Computed values

| Compound | Symmetry | Method | Remark | Mean Fermi velocity [10⁵ m/s] |
|---|---|---|---|---|
| YScAgCu | F-43m, No. 216 | PBEsol | doubtful | 3.996 |
| AgZn2Ga | P4/mmm, No. 123 | mBEEF | doubtful | 10.69 |